CoTe (P63/mmc): theory against experiment

Lattice constant c: calculated: PBE 5.299 Å; r2SCAN 5.326 Å; PBEsol 5.202 Å | measured: 5.36 Å (NiAs type); 5.378 Å (NiAs type, nominal composition); 5.37 Å (B8)
Formation energy: calculated: PET-OMat-S (machine-learned potential) -0.063 eV/atom; PBE 0.027 eV/atom; MACE-MPA-0 (machine-learned potential) -0.083 eV/atom; r2SCAN -0.04 eV/atom; LDA -0.181 eV/atom; SevenNet-l3i5 (machine-learned potential) -0.1 eV/atom; RPBE 0.018 eV/atom; PBEsol -0.129 eV/atom; r2SCAN+rVV10 -0.061 eV/atom; SevenNet-0 (machine-learned potential) -0.099 eV/atom; LAK 0.245 eV/atom | measured: -38 kJ/mol, or -0.197 eV/atom (formation enthalpy, 298 K); -39 kJ/mol, or -0.2 eV/atom (formation enthalpy, 298 K)
Lattice constant a: calculated: PBE 3.911 Å; r2SCAN 3.865 Å; PBEsol 3.852 Å | measured: 3.886 Å (NiAs type); 3.89 Å (NiAs type)
Density: calculated: r2SCAN 8.3 g/cm³; PBEsol 9.268 g/cm³; r2SCAN+rVV10 8.45 g/cm³; PBE 8.825 g/cm³ | measured: 8.77 g/cm³ (B8); 8.8 g/cm³ (hexagonal, 298 K)